Calculated properties

Crystal, Case, Functional, Mean qB(Er) [e], Mean qB(Hf) [e], Mean qB(Zr) [e], Mean qB(O) [e]
polar orthorhombic (Pca21) Hf0.5Zr0.5O2 with Er on 6.25% of the cation sites and compensating vacancies on 1.56% of the O sites, "(001) film at +2% biaxial strain, one quasi-random Hf15Zr15Er2O63 cell", r²SCAN+rVV10, 2.21, 2.73, 2.69, -1.36